Crystal  Case  Functional  Remark  Result
Rh(hexafluoroacetylacetonate)* → Rh* + hexafluoroacetylacetonate* on Rh(100)  hfac: hexafluoroacetylacetonate  rev-vdW-DF2  this method missed its lab check; a bond is so stretched that an adsorbate may be little more than its pieces  activation barrier from the adsorbed reactant 0.33 eV
N2O* → NO* + N* on Ru(0001) precovered with 1.3 cod nm⁻²  1.59 nm² cell, cod: 1,5-cyclooctadiene  optB88-vdW//rev-vdW-DF2  the same calculation in rev-vdW-DF2 missed its lab check on clean surfaces' barriers  activation barrier from the adsorbed reactant 0.11 eV; reverse activation barrier from the separately adsorbed products 2.29 eV; energy of the transition state relative to the gas-phase reactant -1.32 eV
CH3N(CH3)CHC(CH2)O(ads) → CH3N(CH2)CHC(CH2)O(ads) + H(ads) on NiSi(010) (Ni/Si termination, b < a < c)  -  rev-vdW-DF2  this method missed its lab check  activation barrier from the adsorbed reactant 1.23 eV
dissociation of adsorbed N2O into adsorbed N2 and O on Mo(110) with 2.3 preadsorbed Cp ligands per nm²  slab area 1.75 × 10⁻¹⁴ cm² per cell  optB88-vdW//rev-vdW-DF2  the same calculation in rev-vdW-DF2 missed its lab check on clean surfaces' barriers; an adsorbed state may be short-lived; it may split as it lands  activation barrier from the adsorbed reactant 0.01 eV
the reaction Al(CH3CH(CH2)CH3)2(Me-amd)* → Al(CH3CH(CH2)CH3)(Me-amd)* + CH3CH(CH2)CH3* on Al-terminated NiAl(100)  Me-amd: N,N'-dimethylacetamidinate  optB88-vdW//rev-vdW-DF2  the same calculation in rev-vdW-DF2 missed its lab check; the saddle is mainly another motion than the bond's breaking  activation barrier from the adsorbed reactant 0.12 eV; energy of the transition state relative to the gas-phase reactant -3.11 eV
reaction Ru(dmbd)(CO)3* → Ru(dmbd)(CO)2* + CO* on Al-terminated RuAl(100) precovered with 6.2 CH3 per nm²  1.61 nm² cell, dmbd: 2,3-dimethylbutadiene  optB88-vdW//rev-vdW-DF2  the same calculation in rev-vdW-DF2 missed its lab check on clean surfaces' barriers; the barrier may be too high, as the path starts above the reactants' lowest state; a lower path may have been missed; DFT didn't follow the whole path  activation barrier from the adsorbed reactant 1.34 eV; energy of the transition state relative to the gas-phase reactant 0.47 eV
SiH2Br2(ads) → SiHBr2(ads) + H(ads) on the W(110) surface  -  RPBE//rev-vdW-DF2  it probably has a faster way to split; the saddle is mainly another motion than the bond's breaking; further bonds break past the saddle  activation barrier from the adsorbed reactant 0.27 eV; energy of the transition state relative to the gas-phase reactant -1.56 eV
splitting of CCH2CCHCHCC* into co-products CCHCHCC* and CH2C* on the (100) face of iridium  -  RPBE//rev-vdW-DF2  the barrier may be too low, as DFT didn't follow the whole path  activation barrier from the adsorbed reactant 1.10 eV